Calculated properties

HfO2 in Pca21, Mg on Hf's site next to Ta on Hf's site, charge -2, spin 1/2, about C1 symmetry, nucleus: Ta with 7 O at 1.94 to 2.40 Å, part of the defect and with the most spin | PBEsol on HSE06 geometries (remark: transition-metal guests' couplings missed their lab check; much of the isotropic part may be the PAW potential's error; the PAW potential made test molecules' isotropic parts too large; the electron may be partly the host's own; the orbital term is left out, and may be large; the isotropic part lacks core polarization) | isotropic hyperfine coupling constant of ¹⁸¹Ta: -234 MHz
AlN, substitutional Ta on the Al site, charge +1, spin 1/2, about Cs symmetry, nucleus: Ta with 5 N at 1.96 to 2.78 Å, part of the defect and with the most spin | HSE06 (remark: transition-metal guests' couplings missed their lab check; much of the isotropic part may be the PAW potential's error; the PAW potential made test molecules' isotropic parts too large; the orbital term is left out, and may be large; the isotropic part lacks core polarization; in a test radical the isotropic part was over 25% off the all-electron value) | isotropic hyperfine coupling constant of ¹⁸¹Ta: -334 MHz
4H-SiC in P63mc, Ta on Si's site, 4H polytype, charge 0, spin 1/2, on the quasi-cubic site of Si, about C1 symmetry, nucleus: Ta with 5 C at 2.02 to 2.92 Å, part of the defect and with the most spin | HSE06 (remark: transition-metal guests' couplings missed their lab check; not fully relaxed; much of the isotropic part may be the PAW potential's error; the PAW potential made test molecules' isotropic parts too large; the orbital term is left out, and may be large; the isotropic part lacks core polarization; in a test radical the isotropic part was over 25% off the all-electron value) | isotropic hyperfine coupling constant of ¹⁸¹Ta: -221 MHz